| Formula | System | Functional | Remark | Result |
|---|---|---|---|---|
| CH₂CHCH₂O* + O* → CH₂CHCHO* + OH* on Ru(0001) | - | rev-vdW-DF2 | not checked against measurements | reaction energy E_rxn, non-interacting separate adsorbates 0.31 eV |
| clean Mo(110) surface | reaction MoO2Cl2 → MoO2Cl* + Cl* at a full inhibitor layer of pivalic acid (bound by tBuCOOH → C5H9O* + O* + ½ H2; 2.6 per nm²), 1.54 nm² supercell | optB88-vdW//r²SCAN+rVV10 | not checked against measurements | ΔE, separated reactants → adsorbed products -1.16 eV |